Calculated properties

| compound | space group | system | functional | atomic volume [Å3/atom] |
|---|---|---|---|---|
| Mn₂N | P6₃/mmc | - | HSE06 hybrid DFT | 8.5 |
| KB₃S₅ | P1 | -2.4% uniaxial strain along [010] | BEEF-vdW | 21.2 |
| TiCoSi | P6₃mc | - | HSE06 hybrid DFT | 12.9 |
| WVC₂ | P-6 | - | HSE03 | 10.4 |
| ZrPtSn | P-62m | - | GGA-PBEsol | 19.5 |
| Ti2WNi | Fm-3m | - | r²SCAN+rVV10 | 14.5 |
| Ta2Mo2CN | Pm | - | optPBE-vdW | 13.3 |
| Ta₃NbCN₃ | Pm | - | DFT-LDA | 10.6 |